r2SCAN+D4 predicts that xenon(II) fluoride [I4/mmm] has a total magnetic moment per atom of 0.00 μB/atom.

r2SCAN gives Cu3TiTa3O11 [C2] an enthalpy of formation of -2.42 eV per atom.

r2SCAN, from the optical spectrum predicts that LiCuMn5Te8 [P3m1] (wavelength: 633, thickness: 10) has a plasma frequency of the Drude term of 1.76 eV.

In the lab, FeO(OH) (goethite, Pnma) shows a thermal conductivity of 2.91 W/(m K) (polycrystal, 298 K). r2SCAN+rVV10 predicts that γ-iron(III) oxyhydroxide [Cmc2_1] (temperature: 300) (remark: without scattering by spins) has a lattice contribution to the thermal conductivity at room temperature, maximized over direction (Boltzmann equation, r2SCAN functional) of 17.59 W/(m·K), an average lattice thermal conductivity κL at room temperature without isotope scattering (Boltzmann transport equation, r2SCAN) of 12.72 W/(m·K), a phononic thermal conductivity κph parallel to the crystallographic a axis at room temperature from the BTE at the r2SCAN level of 17.59 W/(m·K), a BTE-calculated b-direction phonon thermal conductivity κph at room temperature in r2SCAN of 5.49 W/(m·K) and a phonon thermal conductivity along the c axis at room temperature from r2SCAN Boltzmann transport calculations of 14.97 W/(m·K).

r2SCAN gives Al2WO6 [P4_2/mnm] (temperature: 300, grain: 20) a phonon thermal conductivity along the c axis at room temperature from r2SCAN Boltzmann transport calculations of 12.93 W/(m·K).

r2SCAN gives SrSb3 [C2/m] an enthalpy of formation of -0.61 eV per atom.

r2SCAN+rVV10 predicts that the strontium tungsten oxide (310) surface [I4_1/amd] has a surface energy per unit area of 0.60 J m-2.

r2SCAN+rVV10 gives the Re2PS4I2 (011) surface [P-1] a surface energy per unit area of 0.38 J m-2.

r2SCAN+rVV10 predicts that Al2SbAs [P-4m2] has a shear modulus of 38 GPa and a Young's modulus (Y) of 95 GPa.

r2SCAN gives the Ga3O3N (21-31) surface [P6_3/m] a surface energy per unit area of 1.18 J m-2.

r2SCAN+rVV10 predicts that Pt2SnS6 [P-3m1] has a bulk elastic modulus of 45 GPa.

Boltzmann equation in r2SCAN, with Al's mass set to 69.7 predicts that Ra3AlN3 [P6_3/m] (temperature: 300, mass of: Al, mass: 69.7) (remark: without scattering by electrons) has a κl,avg (300 K, BTE, r2SCAN, mass of one element modified) of 2.14 W/(m·K), a largest principal value of the r2SCAN BTE lattice thermal conductivity tensor at room temperature with the mass of one element artificially altered of 3.37 W/(m·K), a κ_lat along the lowest-conductivity axis (T = 300 K, BTE, r²SCAN, mass of one atomic species changed) of 1.52 W/(m·K), a r2SCAN-BTE phonon thermal conductivity anisotropy factor (highest/lowest direction) at room temperature after changing the atomic mass of one element of 2.22, an orientationally averaged lattice thermal conductivity κl at room temperature with monoisotopic elements and mass substitution on one species (Peierls–Boltzmann equation, r2SCAN) of 2.14 W/(m·K) and a r2SCAN phonon thermal conductivity in the a direction at room temperature from Boltzmann transport theory with one element's mass artificially altered of 1.52 W/(m·K).

r2SCAN+rVV10 gives the (NO2)W2F13 (100) surface [P-1] (remark: may be polar) a surface energy per unit area of 0.27 J m-2.

r2SCAN predicts that InAlO2 [R-3m] has a mass density of 6.16 g/cm³, an energy above the convex hull of competing phases of 66 meV/atom, an E_coh per atom of 5.31 eV per atom and a Fermi-level density of states of 0.00 per eV per atom.

r2SCAN+rVV10 gives the RbVCl6 (11-2) surface [C2/c] (remark: may be polar) a surface energy per unit area of 0.23 J m-2.

r2SCAN+rVV10 predicts that RbSi3As3 [Pmn2_1] has an enthalpy of formation of -0.30 eV per atom.

optB86b-vdW gives Ba2GaN2 [I4/mmm] a mass density of 5.58 g/cm³, an energy above the convex hull of competing phases of 73 meV/atom and a Fermi-level density of states of 0.43 per eV per atom.

r2SCAN+rVV10, from the Fermi surface predicts that KAu11Ga20 [P-3m1] has a mean plasma energy ħω_p of 4.85 eV.

Boltzmann equation in r2SCAN gives ZnGaON [P3m1] (temperature: 300, grain: 20) an average lattice thermal conductivity at room temperature from the Boltzmann transport equation with r2SCAN of 69.54 W/(m·K), a lowest directional κL at room temperature (r2SCAN, phonon BTE) of 61.97 W/(m·K), a κL,max/κL,min at room temperature (r2SCAN, BTE) of 1.18, an average phonon broadening relative to mode frequency at room temperature from the BTE with the r2SCAN functional of 0.74 %, a wave-like tunneling fraction of the lattice thermal conductivity at room temperature from the Boltzmann transport equation with r2SCAN of 0.09 % and a direction-averaged κL (r2SCAN, 300 K, 20 nm grains) of 10.9 W/(m·K).

r2SCAN gives Al2SiCN2 [Cmc2_1] a bulk elastic modulus of 214 GPa.

r2SCAN+rVV10 gives Cs2CdGeTe4 [I-42m] an enthalpy of formation of -0.76 eV per atom.

HSE06 gives Ba6Sr3Pb3Cu6Sn6Sb2S32 [R3] a total magnetic moment per atom of 0.00 μB/atom.

r2SCAN predicts that niobium(IV) sulfide [C2/m] has a square root of the Fermi-surface average of v_F² of 3.66 10⁵ m/s, a plasma energy along the a direction of 1.85 eV, an intraband plasma frequency for b-axis polarisation of 3.78 eV, an ωp,c of 1.89 eV and an average in-plane plasma frequency (r2SCAN) of 2.99 eV.

r2SCAN predicts that Sc4O3N [Pm-3m] has an enthalpy of formation of -2.94 eV per atom.